First-principles data

According to harmonic transition-state theory on rev-vdW-DF2, the dissociation of adsorbed BHN(CH3)2 into adsorbed BN(CH3)2 and H on Mo(111) (remark: this method missed its lab check on barriers) has a log10 k_fwd (s⁻¹) at 200 °C of 11.5, a log10 k_fwd (s⁻¹) at 300 °C of 11.8, a log10 k_fwd (s⁻¹) at 400 °C of 12.0 and a log10 of the reverse rate constant in s⁻¹ at 300 °C, per site at unit coverages of 10.0.
According to PBE0-D3(BJ)//ωB97X-D3(BJ), the gas-phase DEA channel GeCl(OH) + e⁻ → GeCl + OH⁻ (remark: not checked against measurements) has a thermochemical onset at 0 K of 2.75 eV.
According to LDA, polar orthorhombic (Pca21) Hf0.5Zr0.5O2 with Pb on 9.38% of the cation sites and compensating vacancies on 4.69% of the O sites (stress-free, one quasi-random Zr15Hf14Pb3O61 cell) (remark: not checked against measurements) has a tr(ε∞)/3 of 5.54.
At the vdW-DF2 level, GaCl3 adsorbed on bare Rh(111) (coverage 1.01 per nm², intact) (remark: the same calculation in r2SCAN+rVV10 missed its lab check; counts from the monomer, though the vapour can be largely dimers; at best metastable, as a reacted form is lower in r2SCAN+rVV10) shows an adsorbate binding energy Eb (more negative = stronger binding) of -1.86 eV.